First-principles data

amorphous In-Zn oxide (In:Zn = 5:1), O atom (bonded to 3 In and 1 Zn at 2.09 to 2.21 Å), defect-free, quenched sample 6 by r2SCAN with semicore states (remark: such values missed their lab check; a learned potential made the glass) -> nuclear quadrupole coupling constant C_Q of ¹⁷O -1.76 MHz
amorphous oxide with a metal composition of In:Ga:Zn = 1:1:4, O atom (bonded to 4 Zn; 3.97 Å from the defect) at interstitial H (charge -1; as a hydroxyl; nearest metals Zn at 2.5 Å, Zn at 2.5 Å, Zn at 2.5 Å, Zn at 2.8 Å and Ga at 3.2 Å) by HSE06 on r2SCAN geometries (remark: such values missed their lab check; a learned potential made the glass; it may ionize in a larger cell; metals trap two of the electrons, and in HSE06 such forms are almost never as stable as charge +1) -> nuclear quadrupole coupling constant C_Q of ¹⁷O 3.96 MHz
amorphous InGaO_x (In/Ga = 2/1), O atom (bonded to 2 In and 2 Ga at 1.90 to 2.29 Å), non-defective cell, melt-quench realization 5 by r2SCAN with semicore states (remark: such values missed their lab check; a learned potential made the glass) -> nuclear quadrupole coupling constant C_Q of ¹⁷O 2.43 MHz
amorphous GaZnO_x (Ga/Zn = 2/1), O atom (bonded to 2 Ga and 1 Zn; 2.72 Å from the defect) at an O vacancy holding one H (charge +1; as H on metal; the missing O was bonded to 2 Ga and 1 Zn; nearest metals Ga at 1.7 Å, Zn at 3.0 Å, Ga at 3.0 Å, Ga at 3.2 Å and Ga at 3.5 Å) by r²SCAN (remark: such values missed their lab check; a learned potential made the glass; includes a lasting rearrangement of the glass) -> nuclear quadrupole coupling constant C_Q of ¹⁷O 4.51 MHz, asymmetry parameter η of the electric field gradient tensor 0.25
amorphous GaZnO_x (Ga/Zn = 5/1), O atom (bonded to 3 Ga; 3.06 Å from the defect) at an O vacancy (charge 0; the missing O was bonded to 3 Ga; nearest metals Ga at 1.5 Å, Ga at 1.7 Å, Ga at 2.4 Å, Ga at 3.1 Å and Ga at 3.4 Å) by r²SCAN (remark: such values missed their lab check; a learned potential made the glass) -> nuclear quadrupole coupling constant C_Q of ¹⁷O 6.96 MHz, asymmetry parameter η of the electric field gradient tensor 0.28
amorphous In-Zn oxide (In:Zn = 1:3), O atom (bonded to 2 In and 2 Zn; 2.66 Å from the defect) at an O vacancy with one H 3.4 Å away (charge -1; as H on metal; the missing O was bonded to 4 Zn; the metals nearest to the vacant site are In at 1.8 Å, Zn at 1.9 Å, Zn at 1.9 Å, Zn at 2.7 Å and Zn at 3.1 Å) by r²SCAN (remark: such values missed their lab check; a learned potential made the glass; it may ionize in a larger cell; metals trap two of the electrons, and in HSE06 such forms are almost never as stable as charge +1; the sign means little, as η is near 1) -> nuclear quadrupole coupling constant C_Q of ¹⁷O 2.18 MHz, asymmetry parameter η of the electric field gradient tensor 0.98
amorphous oxide with a metal composition of In:Ga:Zn = 3:2:1, O atom (bonded to 2 In and 1 Zn at 1.92 to 2.08 Å), non-defective cell, melt-quench realization 7 by LAK on r2SCAN geometries (remark: such values missed their lab check; a learned potential made the glass) -> nuclear quadrupole coupling constant C_Q of ¹⁷O 6.37 MHz
amorphous Ga-Zn oxide (Ga:Zn = 1:2), O atom (bonded to 1 Ga and 3 Zn; 3.27 Å from the defect) at interstitial H (charge -1; as a hydroxyl; nearest metals Zn at 2.2 Å, Zn at 2.4 Å, Zn at 2.5 Å, Zn at 2.6 Å and Zn at 2.7 Å) by LAK on r2SCAN geometries (remark: such values missed their lab check; a learned potential made the glass; metals trap two of the electrons, and in HSE06 such forms are almost never as stable as charge +1; includes a lasting rearrangement of the glass) -> nuclear quadrupole coupling constant C_Q of ¹⁷O -2.16 MHz
amorphous InZnO_x (In/Zn = 1/1), O atom (bonded to 3 In; 3.71 Å from the defect) at interstitial H (charge -1; as a hydroxyl; nearest metals Zn at 2.6 Å, Zn at 2.6 Å, In at 2.7 Å, In at 2.7 Å and Zn at 3.0 Å) by r²SCAN (remark: such values missed their lab check; a learned potential made the glass; it may ionize in a larger cell; metals trap two of the electrons, and in HSE06 such forms are almost never as stable as charge +1; includes a lasting rearrangement of the glass) -> nuclear quadrupole coupling constant C_Q of ¹⁷O 4.70 MHz, asymmetry parameter η of the electric field gradient tensor 0.61
amorphous InGaO_x (In/Ga = 3/1), O atom (bonded to 3 In and 1 Ga; to 2 In and 1 Ga without the defect; 2.95 Å from the defect) at an O vacancy holding one H (charge -1; as H on metal; the missing O was bonded to 3 In and 1 Ga; nearest metals Ga at 1.7 Å, In at 1.9 Å, In at 2.4 Å, In at 2.5 Å and In at 3.6 Å) by HSE06 on r2SCAN geometries (remark: such values missed their lab check; a learned potential made the glass; it may ionize in a larger cell; metals trap two of the electrons, and in HSE06 such forms are almost never as stable as charge +1; the sign means little, as η is near 1) -> nuclear quadrupole coupling constant C_Q of ¹⁷O -3.94 MHz
amorphous InZnO_x (In/Zn = 1/2), O atom (bonded to 2 In and 2 Zn; 3.58 Å from the defect) at an O vacancy holding two H (charge 0; as two H on metals; the missing O was bonded to 1 In and 3 Zn; nearest metals Zn at 1.8 Å, In at 1.8 Å, Zn at 2.2 Å, Zn at 2.7 Å and In at 3.2 Å) by LAK on r2SCAN geometries (remark: such values missed their lab check; a learned potential made the glass) -> nuclear quadrupole coupling constant C_Q of ¹⁷O -3.05 MHz
amorphous In-Ga-Zn oxide (In:Ga:Zn = 1:3:6), O atom (bonded to 1 Ga and 2 Zn; 3.95 Å from the defect) at an O vacancy holding two H (charge +2; as one H on metal and a hydroxyl; the missing O was bonded to 2 Ga and 1 Zn; nearest metals Ga at 1.8 Å, Ga at 1.9 Å, Zn at 2.6 Å, Zn at 3.2 Å and Ga at 3.4 Å) by LAK on r2SCAN geometries (remark: such values missed their lab check; a learned potential made the glass) -> nuclear quadrupole coupling constant C_Q of ¹⁷O 4.35 MHz